Simulation summary

Within r2SCAN, a neutral Si antisite on the Te site (Si_Te) in ordered HfGe₀.₅Si₀.₅Te (P4̄m2, No. 115) (relative to the pure elements, supercell of 24 atoms) (remark: doubtful: it relaxed to a cell whose proportions differ from the given one's by over 8%) is found to have a defect formation energy of 2.16 eV.